DFT results

| Crystal | Symmetry | Case | Functional | Remark | Equilibrium activation energy for diffusion by the V vacancy mechanism, relative to its most stable site (V-rich limit) [eV] | Activation energy for N-vacancy-mediated diffusion at equilibrium under V-rich conditions, referenced to the most stable site [eV] | Activation energy for V-vacancy-mediated diffusion at equilibrium under N-rich conditions, referenced to the most stable site [eV] | Equilibrium activation energy for diffusion by the N vacancy mechanism, relative to its most stable site (N-rich limit) [eV] |
|---|---|---|---|---|---|---|---|---|
| N1 V1 | P6̄m2, hexagonal | Sn impurity, element-rich limits at μ_i = μ_i(pure element) or where a vacancy formation energy reaches zero, other compounds neglected | r2SCAN | this method missed its lab check; this route is in doubt | 6.55 | 7.53 | 3.84 | 15.66 |